* RuSi (ruthenium monosilicide) in #221, interstitial iridium (Ir_i) diffusion: r2SCAN (remark: not checked against measurements) migration barrier (in all three dimensions) 0.69 eV, solution energy at the highest saddle (against bulk Ir) 8.32 eV, energy of the true interstitial above the lowest form, where it takes a host atom's site 0.01 eV, migration barrier as a true interstitial, never resting on a host atom's site 0.69 eV
* IrSi in Pnma, Ag migration by the vacancy mechanism, on Si's site, paired with a vacancy of Si, axes b < a < c: PBEsol on r2SCAN geometries (remark: not checked against measurements; activation energies built on it missed their lab check) migration barrier (along [010]) 1.07 eV, upper bound on the migration barrier (in all three dimensions) 2.24 eV, top of the highest hop in which the guest moves (above the lowest guest-vacancy pair) 0.27 eV
* diffusion of the pair of substitutional S and a vacancy on Si sites in bulk C11b MoSi2: PBEsol (remark: not checked against measurements) migration barrier 1.12 eV
* AlOs in #221, iron diffusion via vacancies, occupying the Al lattice site, associated with a missing Al atom: RPBE on r2SCAN geometries (remark: not checked against measurements; activation energies built on it missed their lab check) migration barrier (in all three dimensions) 4.11 eV, top of the highest hop in which the guest moves (above the lowest guest-vacancy pair) 4.39 eV
* Al3Ru2 in #139, lithium diffusion via vacancies, occupying the Ru lattice site, associated with a missing Ru atom: PBEsol on r2SCAN geometries (remark: not checked against measurements; an upper bound; activation energies built on it missed their lab check) migration barrier (within the (001) plane) 3.30 eV, upper bound on the migration barrier (in all three dimensions) 5.96 eV, top of the highest hop in which the guest moves (above the lowest guest-vacancy pair) 1.73 eV
* diffusion of the interstitial H along the (103)[010] symmetric tilt grain boundary in C11b WSi2: RPBE (remark: not checked against measurements) migration barrier (along [010]) 0.25 eV, migration barrier (along [-301]) 0.73 eV, migration barrier in the easiest direction minus the bulk's -0.07 eV, migration barrier in the easiest direction minus the bulk's, plus the segregation energy -0.25 eV
* diffusion of the pair of substitutional Mn and a vacancy on Ni sites in bulk CsCl-type NiAl: r2SCAN (remark: not checked against measurements) migration barrier 2.85 eV
* diffusion of the Sc self-interstitial along the Σ3 (112)[1-10] symmetric tilt grain boundary in L12 Al3Sc: RPBE (remark: not checked against measurements; a path might leave an antisite behind) migration barrier (along [1-10]) 2.08 eV
* diffusion of the substitutional Ti–Rh-vacancy pair along the Σ3 (112)[1-10] STGB of CsCl-type RhAl: PBEsol (remark: not checked against measurements; a path might leave an antisite behind; not relaxed in its magnetic state) migration barrier (along [11-1]) 3.74 eV, migration barrier in the easiest direction minus the bulk's -0.73 eV, migration barrier in the easiest direction minus the bulk's, plus the segregation energy -1.64 eV
* HfC (hafnium monocarbide) in #225, interstitial silicon (Si_i) diffusion: RPBE on r2SCAN geometries (remark: not checked against measurements) migration barrier (in all three dimensions) 2.30 eV, solution energy at the highest saddle (against bulk Si) 7.78 eV
* MoP in P-6m2, Re migration by the interstitial mechanism: optB86b-vdW on r2SCAN geometries (remark: not checked against measurements) migration barrier (within the (001) plane) 0.69 eV, migration barrier (in all three dimensions) 1.10 eV, solution energy at the highest saddle (against bulk Re) 8.08 eV
* TiSi2 (titanium disilicide) in #70, interstitial cadmium (Cd_i) diffusion, lattice constants ordered as a < b < c: RPBE on r2SCAN geometries (remark: not checked against measurements) migration barrier (along [100]) 0.93 eV, migration barrier (in all three dimensions) 1.05 eV, solution energy at the highest saddle (against bulk Cd) 5.27 eV
* diffusion of the pair of substitutional Sb and a vacancy on Si sites along the coincidence interface of C54 TiSi2(001) with Si-terminated 3C-SiC(111), matched at 3:7 surface cells, rotated by 10.7°, SiC strained by 1.6% and 1%, with a the shortest axis and c the longest: RPBE (remark: the same calculation in r2SCAN missed its lab check; an idealized interface) migration barrier (along [110]) 1.78 eV, migration barrier (in the plane, perpendicular to [110]) 1.78 eV, migration barrier in the easiest direction minus the bulk's 0.87 eV, migration barrier in the easiest direction minus the bulk's, plus the segregation energy -1.02 eV
* Mo2C (dimolybdenum carbide) in #60, interstitial rhodium (Rh_i) diffusion, axes a < c < b: PBEsol on r2SCAN geometries (remark: not checked against measurements) migration barrier (along [001]) 1.09 eV, migration barrier (in all three dimensions) 1.68 eV, solution energy at the highest saddle (against bulk Rh) 6.09 eV
* Rh (rhodium metal) in #225, potassium diffusion via vacancies, occupying the Rh lattice site, associated with a missing Rh atom: RPBE on r2SCAN geometries (remark: not checked against measurements) migration barrier (in all three dimensions) 1.80 eV, top of the highest hop in which the guest moves (above the lowest guest-vacancy pair) 0.03 eV, solute-vacancy binding energy (positive if they attract) 0.91 eV
* Ni3Si (trinickel silicide) in #221, interstitial rhenium (Re_i) diffusion: optB86b-vdW on r2SCAN geometries (remark: not checked against measurements) migration barrier (within the (001) plane) 1.11 eV, migration barrier (in all three dimensions) 1.32 eV, solution energy at the highest saddle (against bulk Re) 5.84 eV
* diffusion of the interstitial O in bulk IrAl: PBEsol (remark: the same calculation in r2SCAN missed its lab check) migration barrier 0.29 eV
* HfB2 (hafnium diboride) in #191, interstitial iron (Fe_i) diffusion: optB86b-vdW on r2SCAN geometries (remark: not checked against measurements; a moment differs between the k-meshes; a structure wasn't relaxed in its final electronic state) migration barrier (within the (001) plane) 1.46 eV, migration barrier (in all three dimensions) 2.04 eV, energy of the true interstitial above the lowest form, where it takes a host atom's site 1.07 eV, migration barrier as a true interstitial, never resting on a host atom's site 0.40 eV
* diffusion of the pair of substitutional Ni and a vacancy on Ru sites along the Σ3 (111)[1-10] symmetric tilt grain boundary in CsCl-type RuAl: PBEsol (remark: not checked against measurements) migration barrier (along [1-10]) 2.27 eV, migration barrier (along [11-2]) 2.27 eV, migration barrier in the easiest direction minus the bulk's 0.02 eV, migration barrier in the easiest direction minus the bulk's, plus the segregation energy -0.91 eV
* TaN in P-6m2, Ir migration by the vacancy mechanism, on Ta's site, paired with a vacancy of Ta: PBEsol on r2SCAN geometries (remark: not checked against measurements; activation energies built on it missed their lab check) migration barrier (within the (001) plane) 4.24 eV, upper bound on the migration barrier (in all three dimensions) 4.83 eV, top of the highest hop in which the guest moves (above the lowest guest-vacancy pair) 3.72 eV
* diffusion of the pair of substitutional W and a vacancy on Cu sites along the (211) twin boundary in θ-CuAl2: PBEsol (remark: not checked against measurements; the defect's lowest form includes an antisite, and might come apart; a path might leave an antisite behind; may depend on the cell's width; a lower path may exist) migration barrier (along [01-1]) 1.75 eV, migration barrier (in the plane, perpendicular to [01-1]) 1.75 eV, migration barrier in the easiest direction minus the bulk's 0.90 eV, migration barrier in the easiest direction minus the bulk's, plus the segregation energy -0.28 eV
* V2N (divanadium nitride) in #162, interstitial silicon (Si_i) diffusion: HSE06 on r2SCAN geometries (remark: not checked against measurements; a hybrid on so coarse a k-mesh is unreliable in a metal) migration barrier (within the (001) plane) 2.44 eV
* W (tungsten) in #223, iron diffusion via vacancies, occupying the W lattice site, associated with a missing W atom: r2SCAN (remark: not checked against measurements) migration barrier (in all three dimensions) 3.01 eV, top of the highest hop in which the guest moves (above the lowest guest-vacancy pair) 2.31 eV, solute-vacancy binding energy (positive if they attract) 0.05 eV
* NbB2 (niobium diboride) in #191, iron diffusion via vacancies, occupying the Nb lattice site, associated with a missing Nb atom: RPBE on r2SCAN geometries (remark: not checked against measurements; an upper bound; activation energies built on it missed their lab check) migration barrier (within the (001) plane) 4.55 eV, upper bound on the migration barrier (in all three dimensions) 6.29 eV, top of the highest hop in which the guest moves (above the lowest guest-vacancy pair) 1.36 eV
* diffusion of the pair of substitutional S and a vacancy on Si sites along the Σ11 (113)[1-10] symmetric tilt grain boundary in fluorite NiSi2: PBEsol (remark: not checked against measurements) migration barrier (along [1-10]) 1.64 eV, migration barrier (along [33-2]) 2.51 eV, migration barrier in the easiest direction minus the bulk's 0.24 eV, migration barrier in the easiest direction minus the bulk's, plus the segregation energy -0.98 eV
* Ni2Si (dinickel silicide) in #62, manganese diffusion via vacancies, substitutional on the Ni site, paired with a Ni vacancy, b < a < c setting: PBEsol on r2SCAN geometries (remark: not checked against measurements; activation energies built on it missed their lab check) migration barrier (along [010]) 1.43 eV, upper bound on the migration barrier (within the (100) plane) 1.63 eV, upper bound on the migration barrier (in all three dimensions) 1.83 eV, top of the highest hop in which the guest moves (above the lowest guest-vacancy pair) 1.83 eV
* V2AlC in P63/mmc, Cr migration by the interstitial mechanism: optB86b-vdW on r2SCAN geometries (remark: not checked against measurements) migration barrier (within the (001) plane) 0.46 eV, upper bound on the migration barrier (in all three dimensions) 4.33 eV, solution energy at the highest saddle (against bulk Cr) 4.31 eV
* WC in P-6m2, Fe migration by the vacancy mechanism, on C's site, paired with a vacancy of C: RPBE on r2SCAN geometries (remark: not checked against measurements; an upper bound; a lower path may be missing; activation energies built on it missed their lab check) migration barrier (within the (001) plane) 3.19 eV, top of the highest hop in which the guest moves (above the lowest guest-vacancy pair) 1.44 eV
* RuTi in Pm-3m, Cd migration by the vacancy mechanism, on Ti's site, paired with a vacancy of Ti: optB86b-vdW on r2SCAN geometries (remark: not checked against measurements; an upper bound; activation energies built on it missed their lab check) migration barrier (in all three dimensions) 2.51 eV, top of the highest hop in which the guest moves (above the lowest guest-vacancy pair) 2.23 eV
* anatase titania in #141, interstitial argon (Ar_i) diffusion, path: the lowest for long-range travel, charge 0: PBEsol (remark: not checked against measurements) migration barrier 0.57 eV
* Ti3SiC2 in P63/mmc, Rh migration by the vacancy mechanism, on Si's site, paired with a vacancy of Si: r2SCAN (remark: not checked against measurements; a lower path may be missing; activation energies built on it missed their lab check) migration barrier (within the (001) plane) 0.74 eV, top of the highest hop in which the guest moves (above the lowest guest-vacancy pair) 0.39 eV
* Ta2AlC in P63/mmc, Mo migration by the vacancy mechanism, on Al's site, paired with a vacancy of Al: r2SCAN (remark: not checked against measurements; activation energies built on it missed their lab check) migration barrier (within the (001) plane) 1.38 eV, top of the highest hop in which the guest moves (above the lowest guest-vacancy pair) 1.38 eV